Calculated properties

At the r2SCAN meta-GGA level, orthorhombic MgTi$_{2}$Pt$_{2}$ in Immm, No. 71 shows a V/N of 16.9 Å^3/atom. At the HSE06 hybrid DFT level, monoclinic AuCu$_{2}$ in C2/m, No. 12 shows a computed E$_{gap}$ of 0.00 eV. According to SevenNet-l3i5+D3(BJ) (machine-learned potential), triclinic NbTe$_{2}$Br$_{2}$ in P$\bar{1}$, No. 2 (same cell size and shape as NbSe$_{2}$Br$_{2}$) (remark: without LO-TO splitting) has an ω$_{max}$(Γ) of 245 1/cm. According to DFT (PBEsol), BaAg2P2 in I4/mmm (on the lattice of BaCu2P2) has an electronic DOS in a window of about ±0.2 eV centered on the Fermi energy of 0.455 states/eV per atom, an orientationally averaged unscreened plasma frequency of 4.387 eV, an intraband plasma frequency ω$_{p}$ (E ∥ ab) of 4.239 eV, a c-axis Drude plasma frequency of 4.668 eV, a mean ρ$_{0}$ × λ over crystal directions of 14.20 10⁻¹⁶ Ω m² and a basal-plane resistivity scaling figure of merit (ρ$_{0λ}$) of 15.35 10⁻¹⁶ Ω m². According to HSEsol, 3R-tantalum disulfide in R3m, No. 160 (biaxially strained by +2% in the (0001) plane, cell otherwise fixed) has a computed E$_{gap}$ of 0.00 eV. At the HSE06 hybrid DFT level, trigonal CdBePH in P3m1, No. 156 shows a V/N of 13.5 Å^3/atom. At the optB88-vdW level, TaCu2 in I4/mmm (remark: without LO-TO splitting) shows an ω$_{max}$(Γ) of 215 1/cm. At the HSE06 hybrid DFT level, orthorhombic BaAgZn$_{2}$Ga in Imm2, No. 44 (pressure: 2 GPa) shows a lowest Γ-point phonon frequency excluding acoustic modes (imaginary reported as negative) of 38.98 1/cm. At the BEEF-vdW level, tetragonal Sc$_{3}$CoPt$_{2}$ in P4/mmm, No. 123 shows a magnetic moment per atom of 0.12 μ_B/atom. At the MACE-MPA-0 (machine-learned potential) level, tetragonal Ti$_{6}$Co$_{4}$CuAg in I4/mmm, No. 139 shows a V/N of 14.2 Å^3/atom. At the MS2 level, W2Ru3Al3 in P-6m2 (remark: doubtful) shows an electronic DOS in a window of about ±0.2 eV centered on the Fermi energy of 0.627 states/eV per atom. According to DFT (PBEsol), tetragonal Fe$_{4}$PdPt$_{3}$ in I4/mmm, No. 139 has an E$_{f}$ of -0.17 eV atom⁻¹. At the HSE06 hybrid DFT level, CuSnPTe in R3m shows a lowest Γ-point phonon frequency excluding acoustic modes (imaginary reported as negative) of 44.36 1/cm. At the HSE06 hybrid DFT level, Ti2RhZn in Fm-3m shows a computed E$_{gap}$ of 0.00 eV. According to TM, orthorhombic YSc$_{2}$InN$_{4}$ in Pmmm, No. 47 ((010) plane strained biaxially by +0.75%) has an E$_{strained}$ − E$_{unstrained}$ of 1.500 meV per atom and an average of the two in-plane principal stresses (tension taken as positive) of 2.822 GPa. According to r2SCAN meta-GGA, trigonal Ba$_{3}$Sc$_{2}$ZrO$_{9}$ in P$\bar{3}$m1, No. 164 ((11$\bar{2}$0) plane strained biaxially by +4.5%) has an electronic DOS in a window of about ±0.4 eV centered on the Fermi energy of 0.790 states/eV per atom, an E$_{strained}$ − E$_{unstrained}$ of 41.11 meV per atom and an average of the two in-plane principal stresses (tension taken as positive) of 9.141 GPa. At the r2SCAN meta-GGA level, tetragonal TiAu$_{2}$ in P4/nmm, No. 129 shows a bulk resistivity × MFP, c direction of 32.58 10⁻¹⁶ Ω m². According to HSE06+D3, YClBr2 in C2/m has a computed E$_{gap}$ of 5.28 eV. According to HSE06 hybrid DFT, hexagonal KBeSb in P6$_{3}$/mmc, No. 194 has a lowest Γ-point phonon frequency excluding acoustic modes (imaginary reported as negative) of 45.14 1/cm. At the DFT (PBEsol) level, tetragonal LaSc$_{2}$InN$_{4}$ in I4/mmm, No. 139 shows a lowest Γ-point phonon frequency excluding acoustic modes (imaginary reported as negative) of -320.2 1/cm. At the HSE06 hybrid DFT level, orthorhombic Sc$_{2}$ZrN$_{3}$ in Immm, No. 71 shows a lowest Γ-point phonon frequency excluding acoustic modes (imaginary reported as negative) of 217.5 1/cm. According to HSE06 hybrid DFT, tetragonal gallium niobate (GaNbO$_{4}$) in I4$_{1}$md, No. 109 has a computed minimum direct band gap of 3.447 eV. At the DD-r²SCANH level, monoclinic CsPdBr$_{3}$ in C2/m, No. 12 shows a computed E$_{gap}$ of 4.10 eV. According to r2SCAN meta-GGA, tetragonal CaCu$_{2}$SiTe$_{4}$ in I$\bar{4}$2m, No. 121 (remark: without LO-TO splitting) has an ω$_{max}$(Γ) of 353 1/cm.